1. α-Al2O3 [R-3c], Ge on Al's site next to a vacancy of Al, charge -1, spin 1/2, about C1 symmetry, nucleus: Al with 6 O at 1.84 to 1.99 Å, 1.99 Å from the atom with the most spin: PBEsol on HSE06 geometries (remark: the isotropic part lacks core polarization) isotropic ²⁷Al hyperfine coupling a -12.6 MHz, axial ²⁷Al hyperfine coupling b (A∥ = a + 2b) 0.48 MHz
2. wurtzite AlN [P63mc, hexagonal], P incorporated on the N sublattice, charge +1, spin 1/2, about C3v symmetry, nucleus: Al with 4 N at 1.90 to 1.91 Å, 3.1 Å from the atom with the most spin: HSE06 (remark: the isotropic part lacks core polarization) isotropic ²⁷Al hyperfine coupling a 6.24 MHz, axial ²⁷Al hyperfine coupling b (A∥ = a + 2b) 0.21 MHz